1. intermetallic VMoRh6 (P4/mmm): DFT (r2SCAN) volume 13.8 Å³/atom
2. KPdU2S4 (Cmcm): DFT (r2SCAN) volume 23.8 Å³/atom
3. C15H13N3O3 (P-1): r2SCAN+rVV10 mean Bader basin volume (C) 10.1 Å³, mean Bader basin volume (H) 6.3 Å³, mean Bader basin volume (O) 15.5 Å³, mean Bader basin volume (N) 10.5 Å³
4. Sr6PN2F3 (C2/m): hybrid DFT (HSE06) calculated band gap 1.96 eV
5. KNaTiO3 (C2/c): DFT (r2SCAN) bulk modulus 67 GPa
6. AgVO(AsO4) (P21/c): r2SCAN+U shifted to the HSE06 gap onset of direct absorption at 1 per μm 3.00 eV, calculated onset above band gap 0.08 eV, onset of direct absorption at 10 per μm 3.64 eV, direct absorption at 589 nm 0.00 per μm, efficiency of an ideal solar cell 0.5 μm thick by direct absorption 4.6 %
7. intermetallic Y3Cu5 (Cmcm): DFT (r2SCAN) nearest neighbours (Cu–Cu) 2.43 Å, nearest neighbours (Y–Cu) 2.88 Å
8. Nb2RuSi2 (niobium ruthenium silicide) (P4/mbm): DFT (r2SCAN) volume 15.1 Å³/atom
9. LaMgBi2 (P4/mmm): r2SCAN+rVV10 volume 29.2 Å³/atom
10. C14H9Cu2N5S2 (P-1): r2SCAN+rVV10 mean Bader charge (Cu) 0.71 e, mean Bader charge (C) 0.28 e, mean Bader charge (N) -1.35 e, mean Bader charge (H) 0.12 e, mean Bader charge (S) 0.12 e
11. Mn3PdP2 (manganese palladium phosphide) (Pmc21): DFT (r2SCAN) magnetisation 0.69 T, spin polarisation at Fermi level 64 %
12. Sc2VFe3 (P63/mmc): DFT (r2SCAN) nearest neighbours (Fe–Fe) 2.47 Å, nearest neighbours (V–Fe) 2.54 Å, nearest neighbours (Sc–Fe) 2.93 Å
13. ZrTaSb (zirconium tantalum antimonide) (I4/mmm): DFT (r2SCAN) reflectance (450 nm) 49 %, reflectance (550 nm) 53 %, reflectance (633 nm) 55 %, reflectance (650 nm) 54 %
14. Hf2Rh2Cu2InAl (P-4m2): DFT (r2SCAN) bulk modulus 166 GPa
15. intermetallic Mn2Pt9Cu (P4/mmm): DFT (r2SCAN) states at the Fermi level 0.82 per eV per atom
16. NaYSi2O6 (P21/c): DFT (r2SCAN) calculated band gap 5.46 eV